{"formula": "InGa3N4", "sg": "R3m, rhombohedral", "xc": "SevenNet-0 (machine-learned potential)", "E_form [eV/atom]": -0.31}